Computed values

With N12, we obtain for Ti2AlAg in #123 an energy of formation of -0.14 eV per atom. Calculations on TeSe2 in #5 with r²SCAN (remark: doubtful: it includes the strain energy of another functional's geometry) yield an energy of formation of -0.01 eV per atom. With MS0, we obtain for Li4CuNI2 in Immm an energy of formation of -0.83 eV per atom. Calculations on Pt6ZnSb in #225 with SG4 yield an energy of formation of -0.30 eV per atom. With r2SCAN+SOC, we obtain for BaPt2Cu2 in I4/mmm an energy of formation of -0.31 eV per atom. With r²SCAN, we obtain for TaAlPt4 in F-43m an energy of formation of -0.22 eV per atom. Calculations on LuY2N3 in Imm2 with revTPSS (remark: doubtful: it includes the strain energy of another functional's geometry) yield an energy of formation of -1.55 eV per atom. With MACE-MPA-0 (machine-learned potential), we obtain for ZnCdHg3STe4 in #8 an energy of formation of -0.30 eV per atom. Calculations on ZrSiO4 in #119 with rSCAN (remark: doubtful: it includes the strain energy of another functional's geometry) yield an energy of formation of -3.08 eV per atom. In experiments on ZrSiO4 (phase not stated), the formation enthalpy is -2036 kJ/mol (298 K). Calculations on GeHfO3 in #11 with r²SCAN yield an energy of formation of -2.67 eV per atom. Calculations on Cu2SnBr6 in #148 with PET-MAD-S 1.6+D3(BJ) (machine-learned potential) yield an energy of formation of -0.73 eV per atom. With PBEsol, we obtain for Mg2Ge4Te2SSe3 in #8 an energy of formation of -0.47 eV per atom. With r2SCAN+D3(BJ), we obtain for MgCd2HgS4 in Amm2 an energy of formation of -0.91 eV per atom. With LDA, we obtain for CaPdAlGe in #160 an energy of formation of -0.67 eV per atom. With LDA, we obtain for InGaAs2O8 in #71 an energy of formation of -1.74 eV per atom. With r2SCAN+SOC, we obtain for InGa3Al2Sb6 in #8 (remark: doubtful: it includes the strain energy of another functional's geometry) an energy of formation of -0.23 eV per atom.